Computed values

Compound, Case, Method, Remark, Result
gaseous TiF2(OH)2⁻, "doublet, anion of: difluorodihydroxotitanium", ωB97X-D3(BJ), -, charge on the Ti atom from Hirshfeld population analysis (HPA) 0.43 e; Hirshfeld (stockholder) charge of each F atom -0.37 e; partial charge per OH ligand by Hirshfeld partitioning -0.34 e; Hirshfeld ρs(Ti) 0.90; unpaired spin population on each fluorine from Hirshfeld analysis 0.02; net Hirshfeld spin on each coordinated OH group 0.03
gaseous TiF2(OH)2⁺, "doublet, cation of: difluorodihydroxotitanium", ωB97X-D3(BJ), -, charge on the Ti atom from Hirshfeld population analysis (HPA) 0.94 e; Hirshfeld (stockholder) charge of each F atom -0.15 e; Hirshfeld charge of the least positive hydroxo (OH) ligand 0.01 e; most positive Hirshfeld (stockholder) charge on a coordinated OH group 0.35 e; Hirshfeld ρs(Ti) 0.00; unpaired spin population on each fluorine from Hirshfeld analysis 0.00
gaseous Ti(SH), name: (sulfanyl)titanium, ωB97X-D3(BJ), -, charge on the Ti atom from Hirshfeld population analysis (HPA) 0.27 e; Hirshfeld charge on the SH ligand -0.27 e; Hirshfeld ρs(Ti) 2.94; Hirshfeld spin population on the sulfanyl ligand 0.06
gaseous Ti(OH)4⁻, "doublet, anion of: tetrahydroxotitanium", ωB97X-D3(BJ), -, charge on the Ti atom from Hirshfeld population analysis (HPA) 0.40 e; Hirshfeld charge of the least positive hydroxo (OH) ligand -0.36 e; most positive Hirshfeld (stockholder) charge on a coordinated OH group -0.34 e; Hirshfeld ρs(Ti) 0.90; lowest integrated spin density on one hydroxyl ligand (Hirshfeld partitioning) 0.01; max. Hirshfeld spin on one OH ligand 0.03
gaseous TiOCl⁻, "triplet, anion of: chlorooxotitanium", ωB97X-D3(BJ), -, charge on the Ti atom from Hirshfeld population analysis (HPA) -0.02 e; charge on the O atom from Hirshfeld population analysis (HPA) -0.56 e; charge on the Cl atom from Hirshfeld population analysis (HPA) -0.42 e; Hirshfeld ρs(Ti) 1.99; Hirshfeld ρs(O) -0.03; Hirshfeld ρs(Cl) 0.04
gaseous Ti(OtBu)⁺, "triplet, rearranged, cation of: (tert-butoxo)titanium", ωB97X-D3(BJ), -, charge on the Ti atom from Hirshfeld population analysis (HPA) 0.85 e; Hirshfeld ρs(Ti) 1.91
gaseous TiH⁻, "triplet, anion of: titanium monohydride", ωB97X-D3(BJ), -, charge on the Ti atom from Hirshfeld population analysis (HPA) -0.70 e; charge on the H atom from Hirshfeld population analysis (HPA) -0.29 e; Hirshfeld ρs(Ti) 2.00; Hirshfeld ρs(H) 0.00
gaseous Ti(tBu)Cl3⁻, "doublet, anion of: (tert-butyl)trichlorotitanium", ωB97X-D3(BJ), -, charge on the Ti atom from Hirshfeld population analysis (HPA) 0.29 e; Hirshfeld (stockholder) charge of the tertiary butyl group -0.32 e; minimum Hirshfeld atomic charge q(Cl) -0.33 e; max. Hirshfeld charge on one Cl atom -0.31 e; Hirshfeld ρs(Ti) 0.91; Hirshfeld spin population on the tert-butyl ligand 0.01
gaseous TiCl3(StBu)⁻, "doublet, anion of: (tert-butanethiolato)trichlorotitanium", ωB97X-D3(BJ), -, charge on the Ti atom from Hirshfeld population analysis (HPA) 0.25 e; minimum Hirshfeld atomic charge q(Cl) -0.32 e; max. Hirshfeld charge on one Cl atom -0.30 e; Hirshfeld charge on the tert-butanethiolato ligand -0.32 e; Hirshfeld ρs(Ti) 0.89; minimum stockholder (Hirshfeld) spin population at an individual Cl atom 0.01
gaseous TiCp(OH)2⁻, "triplet, anion of: (cyclopentadienyl)dihydroxotitanium", ωB97X-D3(BJ), a ground state's spin is unsure, charge on the Ti atom from Hirshfeld population analysis (HPA) 0.18 e; Hirshfeld charge of the cyclopentadienyl ligand -0.41 e; partial charge per OH ligand by Hirshfeld partitioning -0.38 e; Hirshfeld ρs(Ti) 1.68; Hirshfeld spin population ρs(Cp) 0.23; net Hirshfeld spin on each coordinated OH group 0.04
gaseous TiF3⁺, "singlet, cation of: titanium trifluoride", ωB97X-D3(BJ), -, charge on the Ti atom from Hirshfeld population analysis (HPA) 1.30 e; Hirshfeld (stockholder) charge of each F atom -0.10 e
gaseous TiCl3(acac), name: (acetylacetonato)trichlorotitanium, ωB97X-D3(BJ), -, charge on the Ti atom from Hirshfeld population analysis (HPA) 0.46 e; minimum Hirshfeld atomic charge q(Cl) -0.19 e; max. Hirshfeld charge on one Cl atom -0.16 e; Hirshfeld charge on the acac ligand 0.06 e